DFT results

1. GeBi2Te4 (I-4m2): optB88-vdW lowest optical phonon at the zone centre (negative if imaginary) -108.9 cm⁻¹
2. Ru3Si2B2 (Cmmm): PET-MAD-S 1.6 (machine-learned potential) lowest optical phonon at the zone centre (negative if imaginary) 44.36 cm⁻¹
3. CaLaInSn (Amm2): DFT (PBEsol) lowest optical phonon at the zone centre (negative if imaginary) 65.47 cm⁻¹
4. AgCuCoSn (Pmmm), +4.5% shear deformation between [010] and [100]: HSE06 hybrid DFT lowest optical phonon at the zone centre (negative if imaginary) 71.08 cm⁻¹
5. VPd5Si (P4/mmm): PET-OMat-S (machine-learned potential) lowest optical phonon at the zone centre (negative if imaginary) 96.44 cm⁻¹
6. InAl2NSb2 (Cm): PET-OMat-S (machine-learned potential) lowest optical phonon at the zone centre (negative if imaginary) 32.04 cm⁻¹
7. Rh7In (Fm-3m): DFT (PBEsol) lowest optical phonon at the zone centre (negative if imaginary) 101.3 cm⁻¹
8. CTe2 (Pbcn), P = 2 GPa: PET-MAD-S 1.6+D3(BJ) (machine-learned potential) lowest optical phonon at the zone centre (negative if imaginary) -47.03 cm⁻¹
9. Ni2Co4Pd (R3m): MACE-MPA-0 (machine-learned potential) lowest optical phonon at the zone centre (negative if imaginary) 63.12 cm⁻¹
10. YNi2O6 (P-31m): PET-OMat-S (machine-learned potential) lowest optical phonon at the zone centre (negative if imaginary) 150.1 cm⁻¹
11. Sr2Pd2Ag (C2/c): r2SCAN meta-GGA lowest optical phonon at the zone centre (negative if imaginary) 61.31 cm⁻¹
12. InAlTe2 (I-42d): DFT (PBEsol) lowest optical phonon at the zone centre (negative if imaginary) 26.98 cm⁻¹, mean electronic relative permittivity 13.42, long-wavelength refractive index (mean over directions) 3.664